According to PBE, the terbium osmium silicide TbOs2Si2 (space group I4/mmm, No. 139) has a density of 11.69 g/cm³, an energy above competing phases of -93 meV/atom and a states at Fermi level of 0.55 per eV per atom.
At the r²SCAN+rVV10 level, the titanium vanadium oxide TiVO4 (space group Cmc21, No. 36) (remark: the magnetic order is undecided) shows a largest atomic moment of 0.70 μB and a magnetisation of 0.17 T.
According to r²SCAN+U, K2CoVCl6 (space group R-3) has a formation energy of -1.69 eV per atom.
According to r²SCAN, the platinum tin sulfide PtSnS (space group Pca21, No. 29) has a formation energy of -0.66 eV per atom.
According to r²SCAN+rVV10, In2Se2Te (space group P61, No. 169) has a net magnetic moment of 0.00 μB per atom.
Experiment gives Bi2O3 (P21/c) a cohesive energy of 1735.6 kJ/mol (298 K, enthalpy of atomisation at 298.15 K). Experiment gives Bi2O3 (bismite, P21/c) a density of 9 g/cm³. At the r²SCAN+rVV10 level, bismuth sesquioxide (space group C2/c, No. 15) shows a density of 9.46 g/cm³, an energy above competing phases of 44 meV/atom and a cohesive energy of 4.03 eV/atom.
According to r²SCAN, Ti3NiSi3 (space group C2/m) has a density of 4.81 g/cm³, an energy above competing phases of 28 meV/atom, a cohesive energy of 5.47 eV/atom and a states at Fermi level of 0.58 per eV per atom.
At the r²SCAN level, MgO6TeTi (space group P42nm, No. 102) shows a volume of 10.8 Å³ per atom.
At the r²SCAN, on the structure from r²SCAN level, anticotunnite sodium monosulfide shows an electronic permittivity in r2SCAN of 3.53.
According to r²SCAN+U, the manganese chromium oxide MnCr2O6 (space group P-31m, No. 162) has a largest atomic moment of 2.96 μB, a magnetisation of 0.98 T, a size of the spin polarisation at Fermi level of 100 % and a lead of parallel spins over the best other order of 22.9 meV per magnetic atom.
According to r²SCAN, the zirconium tungsten nitride ZrWN3 (space group Cmcm, No. 63) has a volume of 10.7 Å³ per atom.
According to rev-vdW-DF2, ordered In0.5Ga0.5I (space group Pmma, No. 51) has a net magnetic moment of 0.00 μB per atom.